Computed values

Calculations on Ti<sub>2</sub>CaTe<sub>5</sub> (space group Cm) with r2SCAN meta-GGA (remark: the magnetic order is undecided) yield a net moment of 0.0 μB/atom.
With r2SCAN meta-GGA, we obtain for LaF (space group F-43m) a net moment of 0.0 μB/atom.
Calculations on Si3B4 (space group P-1) with r2SCAN meta-GGA yield a net moment of 0.0 μB/atom.
Calculations on ZrCr<sub>2</sub>Se<sub>5</sub> (space group Cmc2<sub>1</sub>) with r2SCAN+rVV10 yield a net moment of 0.8 μB/atom.